Computed values

Q: What does HSE06 on r2SCAN geometries give for a Ga atom (neighbours O at 1.87, 1.90, 1.94 and 2.04 Å; H at 1.70 Å; nearest metal Ga at 3.04 Å; 1.7 Å from the defect) at an O vacancy holding two H (charge 0; as two H on metals; the missing O was bonded to 2 In and 2 Ga; nearest metals Ga at 1.8 Å, In at 2.1 Å, Ga at 2.4 Å, In at 2.5 Å and In at 3.6 Å) in a-InGaZnO₄ (cooling rate 270 K/ps) (remark: such values missed their lab check; a learned potential made the glass)?
A: The quadrupole coupling C_Q of ⁷¹Ga is 15.3 MHz and the field-gradient asymmetry η is 0.59.

Q: What does PBE0-D3(BJ) give for the gas-phase reaction PtMe2(cod) + HF → PtMeF(cod) + CH4 (cod: 1,5-cyclooctadiene)?
A: The magnitude of the transition state's imaginary frequency is 991 cm-1, the F-H distance in the transition state (breaking bond) is 1.246 Å, the Pt-C distance in the transition state (breaking bond) is 2.341 Å, the C-H distance in the transition state (forming bond) is 1.320 Å and the Pt-F distance in the transition state (forming bond) is 2.383 Å.

Task: estimate the transition-state theory on r2SCAN+rVV10 result for the reaction hexyne → C6H10(CH3)* (in which the surface's Si-C bond parts, with what it took from the surface in brackets; hexyne = 3-hexyne) on methylated amorphous SiO₂ as a model for SiOCH, with 2.8 Si–CH₃ nm⁻² and 1.4 OH nm⁻² (1.45 nm² cell, gas at 10 Pa) (remark: this method missed its lab check on sticking probabilities; one patch of a glass that a learned potential made; the slab may have a lower form; with estimated vibrations).
Answer: log10 of the net rate per site in s⁻¹, ignoring competing reactions (150 °C) -34.4, log10 of the net rate per site in s⁻¹, ignoring competing reactions (250 °C) -28.0, log10 of the net rate per site in s⁻¹, ignoring competing reactions (350 °C) -23.7 and log10 of the net rate per site in s⁻¹, ignoring competing reactions (450 °C) -20.5

Q: What does optB88-vdW//rev-vdW-DF2 give for the reaction CH3C* → CH3* + C* on N-terminated ε-TaN(10-11) (remark: the same calculation in rev-vdW-DF2 missed its lab check)?
A: The activation barrier from the adsorbed reactant is 1.74 eV.

Task: estimate the B2GP-PLYP-D3(BJ)//ωB97X-D3(BJ) result for the gas-phase dissociative ionization e⁻ + WCl5(SMe) → WCl5 + SMe⁺ + 2 e⁻ (remark: not checked against measurements).
Answer: thermochemical threshold energy at 0 K 10.90 eV

Q: What does ωB97M-V/SMD//B3LYP-D4 give for the aqueous cleavage of the Si-Ge bond of SiHF2-GeH3 (a cluster model of SiGe) by HF2⁻ (3 further explicit waters, etchant at 1 mol/L, associative path) (remark: this method missed its lab check)?
A: The Gibbs energy of the product complex relative to the separated reactants (25 °C) is -131.3 kJ/mol.

Q: What does HSE06 (relaxed in HSE06) give for nitrogen substituting for oxygen in amorphous indium gallium zinc oxide (In:Ga:Zn = 1:1:2) (at an O site originally bonded to Zn at 1.92 Å, Zn at 1.95 Å, In at 2.11 Å) (remark: a learned potential made the glass; not checked against measurements, and a related check on crystals missed; one site in one model; includes a lasting rearrangement of the glass)?
A: The transition level below conduction band (+1/0) is 0.20 eV, the transition level above valence band (+1/-1) is 2.07 eV and the transition level above valence band (+1/0) is 2.36 eV.

Task: estimate the r2SCAN result for a ruthenium atom occupying a titanium lattice site (RuTi) in cubic SrTiO₃.
Answer: Bader charge of the Ru atom (defect charge +4) 2.44 e, Bader charge of the Ru atom (defect charge +3) 2.36 e, Bader charge of the Ru atom (defect charge +2) 2.27 e, Bader charge of the Ru atom (defect charge +1) 2.14 e, Bader charge of the Ru atom (defect charge 0) 1.90 e and Bader charge of the Ru atom (defect charge -1) 1.66 e

Q: What does rev-vdW-DF2 give for CNH adsorbed on the Si-terminated HfSi(210) surface (b < c < a)?
A: The shortest bond from adsorbate C to surface Si is 2.01 Å, the shortest bond from adsorbate C to surface Hf is 2.15 Å, the shortest bond from adsorbate N to surface Hf is 2.30 Å, the C-N bond length within the adsorbate is 1.38 Å and the N-H bond length within the adsorbate is 1.03 Å.

Task: estimate the r2SCAN result for a Ta atom (bonded to 5 N at 2.08 to 2.24 Å; in the electrode's outer plane) in a stack of a-SiO₂ between two TaN(001) contacts (4.0 extra O/nm²) (remark: one small model of the interface).
Answer: Bader charge of Ta (ground state) 1.96 e

Q: What does PBE0-D3(BJ)//ωB97X-D3(BJ) give for the gas-phase dissociative electron attachment e⁻ + SiMe3(OMe) → SiMe2(OMe)⁻ + CH3 (remark: not checked against measurements)?
A: The thermochemical threshold energy at 0 K is 3.00 eV.

Q: What does optB88-vdW//r2SCAN+rVV10 give for the reaction N-H* + Si2H6 → N-SiH2(SiH3)* + H2 on amorphous Si₂N₂O (1.7 NH₂/nm², 3.4 OH/nm², 3.4 NH/nm²) (1.18 nm² cell) (remark: r2SCAN+rVV10 missed its lab check on barriers; its edge-sharing tetrahedra may be unusually reactive; one patch of a glass that a learned potential made; the slab has a lower form)?
A: The activation barrier (from the adsorbed state) is 1.57 eV and the transition-state energy (relative to the separated reactants) is 1.00 eV.

Q: What does r2SCAN + T-matrix and Boltzmann transport give for a phosphorus atom occupying a nitrogen lattice site (PN) in 2H-AlN (neutral, 1e20 defects/cm³) (remark: this method missed its lab check)?
A: The mean phonon-defect scattering rate from the mass change alone (2 THz) is 0.046 ns⁻¹, the mean phonon-defect scattering rate from the mass change alone (3 THz) is 0.25 ns⁻¹, the mean phonon-defect scattering rate from the mass change alone (4 THz) is 0.88 ns⁻¹, the mean phonon-defect scattering rate from the mass change alone (6 THz) is 6.9 ns⁻¹, the mean phonon-defect scattering rate from the mass change alone (8 THz) is 21 ns⁻¹ and the mean phonon-defect scattering rate from the mass change alone (12 THz) is 13 ns⁻¹.

Q: What does vdW-DF2 give for WF₆ on the bare cobalt (0001) surface (coverage 1.19 per nm², intact) (remark: partly dissociated, with a bond stretched by over 18%)?
A: The shortest bond from adsorbate W to surface Co is 2.36 Å.

Q: What does CCSD(T)//ωB97X-D3(BJ) give for gaseous InCl(PH3) (name: chloro(phosphine)indium) (remark: not checked against measurements)?
A: The vertical ionization energy is 9.00 eV, the adiabatic ionization energy is 8.37 eV, the vertical electron affinity is 0.26 eV, the adiabatic electron affinity is 0.37 eV and the anion vertical detachment energy is 0.48 eV.

Task: estimate the DD-PBE0 on r2SCAN+rVV10 geometries result for rutile-structured TiO₂ ((111) film clamped to the lattice of MoO2, space group C2/c) (remark: not checked against measurements).
Answer: calculated band gap 3.36 eV